[DFT-r2SCAN] magnesium gallium titanium oxide MgGa₂TiO₆ in P3̄m1: crystal density = 4.03 g/cm³, energy above the lowest-energy combination of other phases = 150 meV atom⁻¹, E_coh per atom = 5.43 eV atom⁻¹
[DFT-r2SCAN] lanthanum scandium nitride LaSc₂N₃ in C2/m: theoretical E_gap = 0.59 eV
[DFT-r2SCAN] iron aluminum germanide Fe₆Al₉Ge in P4mm, (001) facet: surface energy per unit area = 1.31 J/m²
[DFT-HSE06] spinel Dy₂MgS₄ (remark: 4f levels left out): theoretical E_gap = 2.70 eV [observed: Dy2MgS4 (monoclinic): band gap 2.38 eV (single crystal)]
[r²SCAN+U] nickel platinum oxide Ni₂PtO₄ in Cmmm: crystal density = 8.20 g/cm³, energy above the lowest-energy combination of other phases = 28 meV atom⁻¹
[DFT-r2SCAN] CrRhSn₂ intermetallic in P3̄m1: crystal density = 7.92 g/cm³, energy above the lowest-energy combination of other phases = 147 meV atom⁻¹, E_coh per atom = 4.02 eV atom⁻¹, DOS(EF) = 0.46 per eV per atom
[r²SCAN+rVV10] Y8CoRhPd6Sb8 in F-43m, (100) surface: surface energy per unit area = 1.27 J/m²
[PBEsol+DMFT at 600 K with no U on the anions, paramagnetic] CuSiO3 in Pmma, double counting: following, bands: pbesol, kelvin: 600: DMFT long-time local moment along one axis in the paramagnetic state, maximum over sites = 0.80 μ_B, maximum instantaneous local moment along a single axis (DMFT) = 0.91 μ_B
[DFT-r2SCAN] ruthenium oxide Ru₂O₅ in Pbcm: net spin moment = 0.00 μB/atom
[r²SCAN+U+rVV10] FeRhO₂(SO₄) in P2₁/c (remark: the magnetic order is undecided): net spin moment = 0.06 μB/atom
[DFT-r2SCAN] In2Ge in P-4m2: crystal density = 6.58 g/cm³, E_coh per atom = 2.87 eV atom⁻¹, DOS(EF) = 0.34 per eV per atom
[DFT-r2SCAN] CoNiIn₃ intermetallic in C222: bulk modulus K = 94 GPa
[DFT-r2SCAN] rhodium fluoride Rh₃F₄ in P3̄ (remark: the magnetic order is undecided): net spin moment = 0.09 μB/atom
[DFT-r2SCAN] VNi₂Sn₂ intermetallic in P2₁/c: E_form = -0.14 eV atom⁻¹
[r²SCAN+U] ordered W₀.₅Mo₀.₅O₃ in P2₁/c: E_form = -2.05 eV atom⁻¹
[DFT-r2SCAN] Zr₈CoPd₈Pb₇Bi in R3m: bulk modulus K = 118 GPa
[r²SCAN+rVV10] Cs₅KAsI₃ in P2₁/c: cell volume per atom = 51.5 A^3/atom
[the RPA on formation and cohesion (on r²SCAN's orbitals)] manganese aluminum nitride Mn₃AlN in Pm3̄m (remark: from α-Mn): ACFDT-RPA formation energy = -0.33 eV atom⁻¹
[DFT-r2SCAN] LaGaTeO₆ in P3̄1c: E_form = -2.24 eV atom⁻¹
[r²SCAN+rVV10] Cu₄(SO₄)Te in P1: E_form = -0.70 eV atom⁻¹
[DFT-HSE06] potassium copper antimonide K₃CuSb₂ in C2/c: theoretical direct band gap = 1.25 eV, theoretical band gap in the presence of spin-orbit coupling = 1.03 eV
[DFT-r2SCAN] Mn3Ir5 in Cmmm: cell volume per atom = 13.8 A^3/atom
[r²SCAN+U] actinium tungsten oxide Ac₂W₂O₇ in I4₁/a: crystal density = 9.73 g/cm³, energy above the lowest-energy combination of other phases = 139 meV atom⁻¹
[DFT-r2SCAN] strontium calcium silicide SrCa₄Si₂ in Pmc2₁: largest local moment = 0.13 μ_B, magnetic polarization J = 0.02 T, unsigned degree of spin polarisation at EF = 30 %